Simulation summary

evGW0 predicts that trigonal Ca$_{4}$O$_{3}$(OH)$_{2}$ [P$\bar{3}$m1] has a calculated band-gap energy of 7.26 eV.
r2SCAN gives Si, doped with 10^20.45 cm⁻³ Ga, grown at 900 °C a log₁₀ of the free-hole density n$_{h}$ in cm⁻³ of 20.45 and an acceptor ionisation energy of 0.0398 eV.
r2SCAN+rVV10 predicts that CeRu2OsB2 [Cmmm] has a cell volume per atom of 13.1 Å3/atom.
LDA gives the Ti electrode on GaAs(110) with a spacer of AlP 2 planes thick an electron barrier height of 1.32 eV, a log10 of the density of states at midgap of 13.62 per eV and cm² and a work of separation of 2.30 J m⁻².